First-principles data

Task: estimate the HSE06 result for a Bi atom occupying a Ge lattice site (next to 3 Ge and 1 Si) in orthorhombic SiGe (#36) (1 in 18).
Answer: computed largest energy gap near the Fermi level 0.638 eV and computed HOMO-LUMO energy gap ΔE$_{HL}$ 0.000 eV
When Si0.5Ge0.5 (alloy, amorphous) is measured, the optical gap is 1.43 eV (film, hydrogenated a-Si,Ge:H, about 50 at.% Ge, magnetron sputtered, Tauc plot).

Q: What does LAK give for a Hf atom occupying an Al lattice site in chalcopyrite copper aluminum ditelluride (25% Hf)?
A: The total spin magnetic moment of the cell is 1 Bohr magnetons and the largest local magnetic moment (spin contribution) is 0.603 Bohr magnetons.

Q: What does optB86b-vdW give for As substituting for Si in Ir3NiSi2 (P-4m2) (1 in 8) (remark: doubtful: it includes the strain energy of another functional's geometry)?
A: The energy of substitution is 1.27 eV.

Q: What does MACE-MPA-0 (machine-learned potential) give for monoclinic lanthanum titanium trioxide (#12)?
A: The formation enthalpy is -3.33 eV per atom.

Q: What does PET-OMat-S (machine-learned potential) give for a neutral C-site vacancy (site 2 of 3) in rhombohedral Nb$_{2}$Ti$_{3}$C$_{5}$ (niobium titanium carbide) (#166) (40-atom cell, from the pure elements)?
A: The formation energy is 0.53 eV.

Q: What does HSE06 give for a (100)-oriented orthorhombic In$_{5}$N$_{2}$PAs$_{2}$ surface (#44) (3.9 Å film)?
A: The computed band-gap energy is 2.20 eV.

Q: What does LDA give for a (10$\bar{1}$1)-oriented surface of trigonal HgAs$_{2}$ (mercury arsenide) (#164) (11.1 Å film)?
A: The electron work function is 4.75 eV.

Q: What does r2SCAN+D4 give for monoclinic Ga$_{12}$Al$_{6}$O$_{2}$N$_{13}$As$_{3}$ (#8) (close pair) (remark: doubtful: the cells may differ in a second way, such as a distortion that only some of them made, so their differences needn't come from the stated change)?
A: The defect–defect interaction energy (negative if attractive) is -1.484 eV.

Q: What does r²SCAN give for a 2D slab of InGa$_{2}$Te$_{3}$ (indium gallium telluride)?
A: The CBM depth below vacuum is 3.53 eV.

Task: estimate the HSE06+D3(BJ) result for a neutral Sb interstitial in trigonal InSb$_{2}$Se$_{3}$ (#164) (48-atom cell, from the pure elements) (remark: doubtful: it includes the strain energy of another functional's geometry).
Answer: formation energy 2.32 eV

Task: estimate the PBEsol result for U2SbN2 (I4/mmm).
Answer: net magnetization 0.60 Bohr magnetons per atom

Q: What does PBEsol give for a Sn atom occupying a Pb lattice site in orthorhombic YCuPbS$_{3}$ (yttrium copper lead sulfide) (#62) (1 in 8)?
A: The energy of substitution is 0.32 eV.

Task: estimate the HSE06 result for a Zn atom occupying a Bi lattice site in tetragonal Y$_{2}$BiO$_{2}$ (yttrium bismuth oxide) (#139) (1 in 5).
Answer: energy of substitution 1.61 eV

Task: estimate the HSE12s result for a (110)-oriented tetragonal intermetallic Hf$_{4}$MoPd$_{3}$ surface (#123) (4.6 Å film).
Answer: density of states N(E) averaged over approximately E$_{F}$ ± 0.2 eV 0.716 states/eV per atom

Task: estimate the PBEsol result for a Pb atom occupying an Al lattice site in cubic intermetallic Cu$_{4}$Al (#198) (25% Pb).
Answer: density of states N(E) averaged over approximately E$_{F}$ ± 0.4 eV 0.240 states/eV per atom

Task: estimate the WC result for CuGa5O8 (F-43m).
Answer: density of states N(E) averaged over approximately E$_{F}$ ± 0.4 eV 0.482 states/eV per atom, spin polarization near the Fermi level -6.03 % and largest local magnetic moment (spin contribution) 0.053 Bohr magnetons

Task: estimate the r²SCAN result for a (11$\bar{2}$0)-oriented surface of trigonal SrNi$_{2}$F$_{6}$ (strontium nickel fluoride) (#162) (5.2 Å film).
Answer: computed band-gap energy 2.58 eV

Task: estimate the optB88-vdW result for a neutral Pt-on-Ge antisite (site 3 of 3) in Pd4PtNiGe3 (P1) (27-atom cell).
Answer: density of states N(E) averaged over approximately E$_{F}$ ± 0.4 eV 0.466 states/eV per atom

Q: What does v2-sregTM give for Mo2 Nb1 Re1 S8 (Pmm2)?
A: The density of states N(E) averaged over approximately E$_{F}$ ± 0.4 eV is 0.384 states/eV per atom.

Q: What does HSE12s give for a (11$\bar{2}$0)-oriented trigonal intermetallic TiTaW surface (#156) (6.8 Å film) (remark: doubtful: it includes the strain energy of another functional's geometry)?
A: The specific surface energy is 2.84 J m⁻².

Task: estimate the r2SCAN+SOC result for a Ta atom occupying a Ti lattice site in monoclinic intermetallic TiAl$_{7}$ (#10) (1 in 4).
Answer: energy of substitution 0.41 eV

Task: estimate the PBEsol result for a (100)-oriented surface of triclinic HgTl$_{4}$S$_{2}$ (mercury thallium sulfide) (#2) (15.5 Å film).
Answer: CBM depth below vacuum 3.46 eV

Q: What does SOGGA give for a (100)-oriented film of FeCo$_{4}$Ge (iron cobalt germanide) (about 15 Å thick (on the ordered crystal's own axes))?
A: The net magnetization is 1.32 Bohr magnetons per atom.

Task: estimate the r2SCAN+rVV10 result for a Pt atom occupying a Mn lattice site in monoclinic H$_{2}$MnPCO$_{6}$ (#12) (1 in 4).
Answer: computed largest energy gap near the Fermi level 1.615 eV and computed HOMO-LUMO energy gap ΔE$_{HL}$ 1.615 eV

Q: What does LDA give for a Mo atom occupying a Si lattice site in ε-iron monosilicide (1 in 16) (remark: doubtful: the moment doesn't fit the electron count, so bands are partly filled on this k-mesh)?
A: The total spin magnetic moment of the cell is 4.708 Bohr magnetons and the largest local magnetic moment (spin contribution) is 1.004 Bohr magnetons.

Task: estimate the AM05 result for a neutral Au-site vacancy in cubic intermetallic ZrAuCu$_{4}$ (#216) (24-atom cell, from the pure elements) (remark: doubtful: it includes the strain energy of another functional's geometry).
Answer: formation energy 3.58 eV

Q: What does HSE06 give for the (100) surface of LaZnPO (P4/nmm) (6.0 Å film)?
A: The computed band-gap energy is 1.34 eV.
Experiment gives bulk LaZnPO (P4/nmm) a band gap of 1.5 eV (approximate).

Q: What does PBEsol give for tetragonal Ca$_{2}$BiF (calcium bismuth fluoride) (#129)?
A: The lowest zone-center optical phonon frequency (negative if imaginary) is 46.58 cm⁻¹.

Q: What does LDA give for monoclinic intermetallic PdNiSn$_{4}$ (#14)?
A: The density of states N(E) averaged over approximately E$_{F}$ ± 0.4 eV is 0.377 states/eV per atom.

Task: estimate the r2SCAN+rVV10 result for a (10$\bar{1}$0)-oriented hexagonal rubidium nickel tribromide surface (#194) (12.5 Å film) (remark: not the ground state).
Answer: CBM depth below vacuum 3.65 eV

Task: estimate the r2SCAN+SOC result for a neutral Hf-on-Pd antisite (site 1 of 4) in HfPd9Sn2 (P4/mmm) (24-atom cell).
Answer: density of states N(E) averaged over approximately E$_{F}$ ± 0.4 eV 0.424 states/eV per atom

Q: What does PBEsol give for a neutral Mn-site vacancy in orthorhombic RbCuMnTe$_{2}$ (rubidium copper manganese telluride) (#44) (30-atom cell) (remark: doubtful: it relaxed to a cell whose proportions differ from the given one's by over 8%)?
A: The total spin magnetic moment of the cell is 3.248 Bohr magnetons and the largest local magnetic moment (spin contribution) is 3.810 Bohr magnetons.